At the RPBE on r2SCAN+rVV10 geometries level, a wurtzite Al0.67Sc0.33N(0001) capacitor with short-circuited Pt(111) electrodes (8 cation planes thick, ordered alloy with zigzag chains of the rarer cation, at -2% biaxial strain, fcc Pt strained to fit the film, abrupt single-domain model) (remark: the same calculation in HSE06 missed its lab check) shows an electron barrier (interface that the polarization points away from) of 1.87 eV, an electron barrier (interface that the polarization points toward) of 2.25 eV, a hole barrier (interface that the polarization points away from) of 1.37 eV and a hole barrier (interface that the polarization points toward) of 1.00 eV.
According to HSE06 band edges on the r2SCAN+rVV10 line-up, a shorted capacitor of polar (Pca21) Hf0.5Zr0.5O2 (001) between Mo(110) electrodes (8 cation planes thick, ordered alloy, bcc Mo strained to fit the film, abrupt single-domain model, polarization counted from cubic fluorite, with 1/2 O removed for each outermost cation at its top interface, polarized away from the top interface) (remark: this method missed its lab check) has an electron barrier (interface that the polarization points away from) of 1.90 eV, an electron barrier (interface that the polarization points toward) of 1.87 eV, a hole barrier (interface that the polarization points away from) of 3.87 eV and a hole barrier (interface that the polarization points toward) of 3.90 eV.
According to LDA on r2SCAN+rVV10 geometries, a wurtzite-type AlN(0001) capacitor with Ti-terminated TiN(111) electrodes at zero bias (6 cation layers, mismatch taken up by straining the rock-salt TiN, abrupt interfaces, no domain walls) (remark: the same calculation in HSE06 missed its lab check; the film is so thin that its interfaces distort its middle; sensitive to spin) has an electron barrier (interface that the polarization points away from) of 1.95 eV, an electron barrier (interface that the polarization points toward) of 2.15 eV, a hole barrier (interface that the polarization points away from) of 2.39 eV and a hole barrier (interface that the polarization points toward) of 2.18 eV.
At the LDA on r2SCAN+rVV10 geometries level, an MFM capacitor of tetragonal (P4mm) PbTiO3 (001) with its Rh-terminated RhAl(001) top and bottom electrodes shorted (single-domain PbO-terminated slab, 17 cation layers thick, CsCl-type RhAl constrained to the slab's in-plane lattice, abrupt contacts) (remark: the same calculation in HSE06 missed its lab check; the electrode is strained by up to 7.8%) shows an electron barrier (interface that the polarization points away from) of 0.72 eV, an electron barrier (interface that the polarization points toward) of 0.42 eV, a hole barrier (interface that the polarization points away from) of 0.91 eV and a hole barrier (interface that the polarization points toward) of 1.22 eV.
At the RPBE on r2SCAN+rVV10 geometries level, a shorted capacitor of polar (Pca21) HfO2 (001) between Ag(111) electrodes (8 cation planes thick, fcc Ag strained to fit the film, abrupt single-domain model, polarization counted from cubic fluorite) (remark: the same calculation in HSE06 missed its lab check) shows an electron barrier (interface that the polarization points away from) of 2.47 eV, an electron barrier (interface that the polarization points toward) of 2.11 eV, a hole barrier (interface that the polarization points away from) of 2.08 eV and a hole barrier (interface that the polarization points toward) of 2.45 eV.
According to HSE06 band edges on the r2SCAN+rVV10 line-up, a zero-bias junction of FE Hf0.5Zr0.5O2(001) (Pca2_1) with O-terminated IrO2(100) on both sides (8 cation planes thick, ordered alloy, rutile IrO2 strained to fit the film, abrupt single-domain model, polarization counted from cubic fluorite) (remark: this method missed its lab check; the film became distorted at an interface) has an electron barrier (interface that the polarization points away from) of 3.99 eV, an electron barrier (interface that the polarization points toward) of 2.23 eV, a hole barrier (interface that the polarization points away from) of 1.76 eV and a hole barrier (interface that the polarization points toward) of 3.52 eV.
According to LDA on r2SCAN+rVV10 geometries, a polar o-phase (Pca21) ZrO2 (111) layer between two grounded Ir (111) contacts (t_FE = 6 cation layers, Ir (fcc) strained to the FE, abrupt interfaces, single domain, P referenced to Fm-3m fluorite) (remark: the same calculation in HSE06 missed its lab check) has an electron barrier (interface that the polarization points away from) of 1.55 eV, an electron barrier (interface that the polarization points toward) of 1.73 eV, a hole barrier (interface that the polarization points away from) of 2.22 eV and a hole barrier (interface that the polarization points toward) of 2.04 eV.
According to HSE06 band edges on the r2SCAN+rVV10 line-up, a tetragonal BaTiO3(001) film (space group P4mm) between two short-circuited SrO-terminated SrVO3(001) electrodes (17 cation layers, TiO2-terminated, cubic perovskite SrVO3 strained to match the film, abrupt interfaces, single domain) (remark: this method missed its lab check; sensitive to spin; carriers spilled into the film in r2SCAN+rVV10, so barriers and fields reflect a pinned band edge, not the interface) has an electron barrier (interface that the polarization points away from) of 0.74 eV, an electron barrier (interface that the polarization points toward) of 0.14 eV, a hole barrier (interface that the polarization points away from) of 2.58 eV and a hole barrier (interface that the polarization points toward) of 3.18 eV.